Simulation summary

With DFT (PBEsol), we obtain for a (100)-oriented surface of Pt2GeSi (Pmn2_1) (d_slab = 7.3 Å) a work function of 4.88 eV.
With DFT (PBE), we obtain for the (010) surface of Ir3Rh (C2/m) (8.1 Å film) a work function of 4.36 eV.